Calculated properties

O-loss channel forming MoOS⁻ in DEA to gaseous MoO2S | CCSD(T)//ωB97X-D3(BJ) (remark: not checked against measurements; a large triples correction) | thermodynamic energy threshold E_thr at 0 K: 3.58 eV
Si in place of Hf paired with a vacancy of O at the 180° domain wall on (010) in polar orthorhombic (Pca21) Hf0.5Zr0.5O2, with the tetragonal pattern reversed and the polar layers in register, which is locally Pbca, cations ordered in planes that alternate along c, charge 0, defect at (0, 0, 0) and (0.25, -0.25, -0.25) of the non-polar parent's cell, 3-fold O site, one defect per 53 Å² of wall, wall moving with oxygen crossing the cation plane | LDA on r2SCAN+rVV10 geometries (remark: not checked against measurements) | DW migration barrier, defect-free, same wall area: 0.766 eV
adsorbed HF on clean GaP(110), coverage 0.80 per nm², intact | RPBE-D3//r2SCAN+rVV10 (remark: the same calculation in r2SCAN+rVV10 missed its lab check) | Ead (negative values indicate attraction to the surface): -0.47 eV
coherently strained W on Zr(0001) | r2SCAN+rVV10 | smaller principal misfit strain relative to its own bcc (110) plane (tensile positive): 2.3 % | maximum principal misfit strain against its own bcc (110) plane (positive in tension): 25.3 % | film strain from lattice misfit, fcc (111) at the same volume per atom as the unstrained state (positive for tension): 14.8 %
β-trisilicon tetranitride, Sn_{Si} center, charge -2 | r²SCAN | N Bader charge (mean of 3 atoms, 1.8 Å from defect centre): -2.15 e | q_Bader(N) for one atom 2.7 Å from the defect center: -2.20 e | Si Bader charge (mean of 4 atoms, 2.9 Å from defect centre): 3.08 e | q_Bader(N) for one atom 2.9 Å from the defect center: -2.31 e | Si Bader charge (mean of 2 atoms, 3.0 Å from defect centre): 3.08 e | N Bader charge (mean of 2 atoms, 3.6 Å from defect centre): -2.32 e
Ru(C2H5)Cp(CO)2 adsorbed on Ru(0001) precovered with 7.5 H per nm², 1.59 nm² cell | RPBE//rev-vdW-DF2 (remark: the same calculation in rev-vdW-DF2 missed its lab check on clean surfaces) | adsorption energy, with more negative values meaning stronger binding: -0.04 eV | ΔE_ads relative to the clean surface (positive = weaker adsorption): 0.30 eV
indium gallium zinc oxide (InGaZnO4) (P2/m), (F_{i}–H_{i}) defect complex, Ga and Zn ordered in rows, charge 0, atom: F with 1 Ga at 1.93 Å, 2 Zn at 1.99 to 2.04 Å and 3 O at 2.24 to 2.32 Å, part of the defect | r2SCAN ΔSCF (remark: such values missed their lab check, which had only other elements) | F 1s core-level shift with respect to F_O in the +1 charge state: -1.42 eV | initial-state component of the F 1s XPS chemical shift, referenced to fluorine substituting for oxygen in the +1 charge state: -1.80 eV | final-state screening term in ΔEB(F 1s) relative to F_O(q = +1): 0.38 eV
gaseous Ru(MeCp)2, 10 Pa in 100 Pa of N2 | unimolecular rate theory on ωB97M-V//PBE0-D3(BJ) (remark: this method missed its lab check on main-group rates) | common logarithm of the upper bound to the total one-step unimolecular thermal decomposition rate in s⁻¹ at 100 °C: -37.4 | common logarithm of the upper bound to the total one-step unimolecular thermal decomposition rate in s⁻¹ at 200 °C: -26.0 | common logarithm of the upper bound to the total one-step unimolecular thermal decomposition rate in s⁻¹ at 300 °C: -18.5 | common logarithm of the upper bound to the total one-step unimolecular thermal decomposition rate in s⁻¹ at 400 °C: -13.2 | temperature for an upper-limit total one-step unimolecular decomposition rate of 0.01 s⁻¹: 790 °C
HMe-amd adsorbed on Ni/Si-terminated NiSi(111), HMe-amd: N,N'-dimethylacetamidine | optB88-vdW//rev-vdW-DF2 (remark: the same calculation in rev-vdW-DF2 missed its lab check) | adsorption energy, with more negative values meaning stronger binding: -2.48 eV | ΔEf (vs. CH4(g), NH3(g), H2(g)): 2.01 eV
amorphous In-Zn oxide (In:Zn = 1:5), O atom (bonded to 1 In and 3 Zn; 3.90 Å from the defect) at an O vacancy (charge +2; the missing O was bonded to 4 Zn; nearest metals Zn at 1.9 Å, Zn at 2.3 Å, Zn at 2.3 Å, Zn at 2.6 Å and Zn at 3.1 Å) | LAK on r2SCAN geometries (remark: such values missed their lab check; a learned potential made the glass; the sign means little, as η is near 1) | ¹⁷O quadrupole coupling C_Q (eQV_zz/h): -1.86 MHz
a-SiCN:H with 39 at.% H (modeled as Si36N22C28H54), reaction Si-CH3 + HCl → Si-Cl + CH4 of one molecule with one Si-CH3 bond, at one 1.87 Å bond picked as typical, with the attacked Si bonded to 1 H and 3 C, and the leaving C to 3 H and 1 Si at angles of 105°, 113° and 114° to the bond | rev-vdW-DF2 on r2SCAN+rVV10 geometries (remark: barely checked against measurements; the glass is a bond-switching model; probably about 0.2 eV too low, to judge by coupled cluster on molecules; the highest of 2 saddles; a higher saddle may lie on the way) | TS energy (relative to the isolated molecule and bare glass): 0.93 eV | energy barrier relative to the most stable pre-reaction complex at the bond: 1.53 eV
gas-phase dissociation WPhCl5⁺ → WPhCl4 + Cl⁺ | ωB97M-V//ωB97X-D3(BJ) (remark: not checked against measurements) | dissociation energy at 0 K: 5.95 eV
non-resonant production of the fragment ion pair Cr⁺ + PF3⁻ by electron impact on gaseous Cr(PF3) | r2SCAN-D4//ωB97X-D3(BJ) (remark: not checked against measurements) | thermodynamic energy threshold E_thr at 0 K: 7.74 eV
GeSi3 (P-4m2), Li_{i} center, an ordered alloy, in the growth that favours it most, with chemical potentials relative to the elements of -0.6 eV for Li | r2SCAN with HSE06 band edges + a hydrogenic model with r2SCAN's band mass (remark: a lower state may be missing; not checked against measurements) | charge-state 0 formation energy (EF at the VB maximum): 0.93 eV
the aqueous oxidation of the Si-Si bond of SiH3-SiH3 (a cluster model of silicon) by peracetic acid, 3 further explicit waters, etchant at 1 mol/L, one-step oxidation | DLPNO-CCSD(T)/CBS//B3LYP-D4 plus ωB97M-V/SMD solvation (remark: this method missed its lab check; the change with temperature is unreliable) | log10 of the per-bond transition state theory rate in s⁻¹ at 80 °C in 1 M etchant: -5.5
pristine Cu2O(111), ordered monolayer of the thiol C10H5F17S (R-SH → RS* + H*, R = 1H,1H,2H,2H-perfluorodecyl, H* on a surface anion), 2.15 molecules per nm², 2 per cell | rev-vdW-DF2 (remark: a non-stoichiometric surface may be more stable; includes a rearrangement of the surface) | gauche defect count of the molecular tails: 0 per cell | average number of bonds to the surface: 2.5 per molecule | mean molecule–substrate sulfur–copper bond distance: 2.24 Å
a-SiO2 with an OH site density of 4.1 sites/nm², tricarbonyl(1,3-cyclohexadiene)ruthenium adsorbed on a full inhibitor layer of butylphosphonic acid (bound by BuPO3H2 + OH* → PC4H10O3* + H2O; 3.4 per nm²), less one molecule per cell,, 1.45 nm² cell | optB88-vdW//r2SCAN+rVV10 (remark: not checked against measurements; one patch of a glass that a learned potential made; the slab has a lower form) | non-dissociative adsorption energy (negative if bound): -1.11 eV
fluorinated In2O3(111) surface of the bixbyite phase at a F coverage of 3.4 nm⁻², reaction In* + 3 F* + 3 HCl(g) → In vacancy + InCl3(g) + 3 HF(g) at a top In atom (originally bonded to 3 O and 3 F), 1.78 nm² cell | HSE06-D3(BJ)//r2SCAN+rVV10 (remark: r2SCAN+rVV10 missed its lab check on which materials etch) | overall reaction energy per atom removed: 4.07 eV
amorphous oxide with a metal composition of In:Ga:Zn = 2:1:1, O atom (bonded to 2 In and 1 Ga; 3.24 Å from the defect) at an O vacancy (charge 0; the missing O was bonded to 1 In, 1 Ga and 1 Zn; nearest metals Ga at 1.4 Å, In at 1.8 Å, Zn at 2.0 Å, In at 3.6 Å and In at 3.8 Å) | HSE06 on r2SCAN geometries (remark: such values missed their lab check; a learned potential made the glass) | ¹⁷O quadrupole coupling C_Q (eQV_zz/h): 5.07 MHz
free-standing rutile (P42/mnm) TiO2(101) slab with 6 cation layers, 2×1 cell, with 2 HF taken up on each face per 50 Å² cell | r2SCAN on r2SCAN+rVV10 geometries (remark: not checked against measurements; these methods wrongly put other TiO2 phases below rutile) | energy relative to bulk rutile (P42/mnm) and isolated HF at 0 K: 1.1 meV per cation
single Ir adatom on hydroxylated α-Al2O3(0001), with 15.3 bridging OH per nm², unreacted with the surface | r2SCAN+rVV10 (remark: this method missed its lab check) | Eb = E_slab + E_atom − E_slab+atom: 1.40 eV
Ga2O3 (amorphous), Ga atom (neighbours O at 1.83, 1.86 and 1.91 Å; nearest metal Ga at 2.74 Å; 1.73 Å from the defect) with the most spin in its sphere at an O vacancy (charge +1; the missing O was bonded to 3 Ga; nearest metals Ga at 1.7 Å, Ga at 1.7 Å, Ga at 1.8 Å, Ga at 3.7 Å and Ga at 3.7 Å) | HSE06 on r2SCAN geometries (remark: a learned potential made the glass; this form is never the stable one in HSE06) | site-projected s spin magnetisation (PAW sphere): 0.078 electrons | l = 1 projected spin population in the atom's PAW augmentation sphere: 0.092 electrons | d-projected spin population within the atomic PAW sphere: 0.017 electrons
COOH on Cp-precovered Mo(110) (2.3 Cp/nm²), 1.75 nm² cell | rev-vdW-DF2 (remark: this method missed its lab check on clean surfaces) | ΔEf (vs. H2O(g), CH4(g), H2(g)): 0.45 eV
gas-phase dissociative electron attachment e⁻ + OsCp → Os⁻ + Cp | ωB97M-V//ωB97X-D3(BJ) (remark: not checked against measurements; a structure keeps a stray imaginary mode) | thermodynamic energy threshold E_thr at 0 K: 2.30 eV